Calculated properties

Crystal, Symmetry, System, Method, "Work of adhesion to Ni(001) from a machine-learning potential (structure relaxed with the potential, not with DFT) [J/m²]", Wetting ratio with the nickel (001) surface predicted by a machine-learning force field on a geometry optimised by that force field and not by DFT, "γ_int with Ni(001) (MLIP energy and relaxation, not DFT-relaxed) [J/m²]"
TiWC₂, P6₃/mmc, "partner: Ni(001), face: (0 0 1)", "a learned potential, on a structure that it relaxed and DFT didn't", 3.11, 0.58, 3.87